DFT results

HSE06 on r2SCAN+rVV10 geometries predicts that Pca2₁ HfO$_2$ with Mg on 3.12% and W on 3.12% of the cation sites (stress-free, one quasi-random Hf30MgWO64 cell, uniform polarization reversal with oxygen crossing the cation planes, through Pbcm) (remark: not checked against measurements) has a ferroelectric switching barrier of 193.2 meV per formula unit.
r²SCAN gives an O atom (bonded to 1 In and 3 Zn; 3.36 Å from the defect) at interstitial H (charge -1; as a hydroxyl; nearest metals Zn at 2.4 Å, Zn at 2.5 Å, In at 2.7 Å, In at 2.9 Å and In at 3.0 Å) in amorphous In-Ga-Zn-O (In:Ga:Zn = 2:1:2) (remark: not checked against measurements; a learned potential made the glass; it may ionize in a larger cell; metals trap two of the electrons, and in HSE06 such forms are almost never as stable as charge +1; includes a lasting rearrangement of the glass; without the cell's charged background, about 0.2 eV higher per unit of positive charge; with the core hole its sign may differ) an initial-state O 1s binding energy relative to the average for oxygen in the defect-free film of 0.15 eV and an initial-state chemical shift of the O 1s XPS binding energy from the same atom's defect-free value of -0.02 eV.
r2SCAN on r2SCAN+rVV10 geometries predicts that a C atom (in C2H6In; bonded to 3 H and In; one of 2 alike) of the adsorbed product of the step S-H* + InMe3 → S-InMe2* + CH4 on cubic (zinc-blende) ZnS(110) with a 1:1 H$_2$S:top-layer Zn ratio, one third of the H$_2$S split to SH + H (coverage 0.82 per nm²) (remark: the surface is metastable, as it has a lower form; the product may have lower forms) has a C Bader charge (ground state) of -0.38 e, a C Bader charge (core-hole state, incl. hole charge) of -1.17 e, a ΔN$_{Bader}$ of the adsorbate (core-hole state minus ground state, overestimates charge transfer) of 0.20 and a peak-to-peak variation of the initial-state carbon 1s shift among like atoms of 0.10 eV.
optB86b-vdW on r2SCAN geometries predicts that Ge$_{\mathrm{N}}$ in hexagonal VN (P$\bar{6}$m2) (rich limits set by the pure elements or spontaneous vacancies, ignoring other compounds) (remark: not checked against measurements) has a Ge impurity formation energy in the V-rich limit, referenced to bulk Ge of 4.92 eV and a Ge impurity formation energy in the N-rich limit, referenced to bulk Ge of 7.65 eV.
r²SCAN gives the substitutional Mo-Mo pair on Cu sites in cubic Cu (Fm$\bar{3}$m) (108-site supercell, 3.65 Å apart, on lattice sites 3.57 Å apart, sharing 4 host neighbours) a relaxation volume difference ΔΩ$_{rel}$ (pair minus sum of isolated defects) of 0.1 Å^3, a greatest distance moved by a host atom of 0.06 Å, a net Bader charge of molybdenum of 0.57 e, a shortest Mo-Cu interatomic distance of 2.56 Å and an off-centre shift of molybdenum relative to its lattice site of 0.04 Å.
r²SCAN gives a Zn atom (bonded to 4 O; 2.31 Å from the defect) at interstitial H (charge -1; as a hydroxyl; nearest metals Zn at 2.3 Å, Zn at 2.6 Å, In at 2.7 Å, In at 2.9 Å and In at 2.9 Å) in amorphous In-Ga-Zn oxide (In:Ga:Zn = 5:1:6) (remark: not checked against measurements; a learned potential made the glass; it may ionize in a larger cell; metals trap two of the electrons, and in HSE06 such forms are almost never as stable as charge +1; includes a lasting rearrangement of the glass; without the cell's charged background, about 0.2 eV higher per unit of positive charge; with the core hole its sign may differ) an initial-state Zn 1s binding energy relative to the average for zinc in the defect-free film of 0.03 eV and an initial-state chemical shift of the Zn 1s XPS binding energy from the same atom's defect-free value of -0.21 eV.
r2SCAN ΔSCF gives a Zn atom (neighbours O at 1.91, 2.01 and 2.13 Å; H at 1.63 Å; nearest metal Zn at 2.69 Å; 1.63 Å from the defect) at an O vacancy holding one H (charge -1; as H on metal; the missing O was bonded to 1 Ga and 2 Zn; nearest metals Ga at 1.5 Å, Zn at 1.5 Å, Zn at 1.9 Å, Zn at 3.1 Å and Zn at 3.2 Å) in amorphous gallium-zinc oxide (1:5 Ga:Zn) (remark: not checked against measurements; a learned potential made the glass; it may ionize in a larger cell; metals trap two of the electrons, and in HSE06 such forms are almost never as stable as charge +1; without the cell's charged background, about 0.2 eV higher per unit of positive charge) a core-electron binding energy shift ΔCEBE of Zn 2p from the Zn mean in the defect-free film of -0.41 eV.
LAK on r2SCAN geometries predicts that an O atom (bonded to 2 In and 1 Ga; 2.91 Å from the defect) at interstitial H (charge -1; as H on metal; nearest metals Ga at 1.6 Å, In at 2.3 Å, Zn at 2.7 Å, In at 2.8 Å and In at 3.3 Å) in amorphous In-Ga-Zn-O (In:Ga:Zn = 3:2:1) (remark: such values missed their lab check; a learned potential made the glass; usually not the lowest form at this charge; the sign means little, as η is near 1) has a ¹⁷O NMR quadrupolar coupling parameter C_Q of 4.47 MHz.